Simulation summary

compound & symmetry & theory & result & experiment \\
\hline
PbVO3 (lead vanadium oxide) & P4mm & r2SCAN+U & maximum local magnetic moment 0.71 Bohr magnetons; μ_0M_s 0.00 T; min(E_non-FM) − E_FM -16 meV per magnetic atom & - \\
rhenium(VI) oxide (ReO3) & P63/mmc & PBE & bulk modulus K 216 GPa & ReO3 (rhombohedral): bulk modulus = 129 GPa \\